tetragonal ThRh2Ge2 (space group I4/mmm, No. 139) | r²SCAN | EFG tensor eigenvalue Vzz for Ge 5.43 ×10²¹ V/m² | EFG asymmetry (Ge) 0.00 | unsigned quadrupole coupling constant (QCC) of Ge 25.7 MHz | position of the highest-frequency peak in the germanium NQR spectrum 4.29 MHz